{"compound": "HfS₂ (P-3m1) with 4.17% of the Hf sites occupied by Ta (6.2×10²⁰ cm⁻³)", "system": "bulk van der Waals crystal, ordered neutral dopants, lattice fixed at undoped-host r2SCAN+rVV10 values, -3m site, without spin-orbit coupling", "method": "LAK on r²SCAN+rVV10 geometries", "remark": "not checked against measurements; another form is close in energy, and other methods may prefer it", "share of the conduction band edge on Ta [%]": 12, "spin splitting of the conduction band edge (minority minus majority) [eV]": 0.029}
{"compound": "β-phase Ga₂O₃ (C2/m) doped on Ga sites to Ta/(Ta + Ga) = 2.5 at.% (9.5×10²⁰ Ta atoms/cm³)", "system": "neutral dopant in a periodic supercell, site coordinated by 6 O, undoped r2SCAN lattice parameters, Cs site symmetry, without SOC", "method": "LAK on r²SCAN geometries", "remark": "not checked against measurements", "share of the conduction band edge on Ta [%]": 19, "spin splitting of the conduction band edge (minority minus majority) [eV]": 0.106}